DFT results

hydroxylated m-HfO2(-111) (2.3 terminal OH nm⁻², 2.3 bridging OH nm⁻²), reaction O-H* + AlMeCl2 → O-AlCl2* + CH4 (first ligand exchange), 1.31 nm² cell by HSE06-D3(BJ)//r2SCAN+rVV10 (remark: not checked against measurements) => initial-state adsorption energy ΔE_ads (negative if energetically favourable) -3.23 eV, E(separated products) − E(separated reactants) -3.71 eV, final-state energy with the by-product desorbed, referenced to the isolated reactants (best site found) -3.80 eV, relative energy of the adsorbed product state before desorption (separated reactants = 0) -3.84 eV, energy of desorption of the volatile reaction product 0.13 eV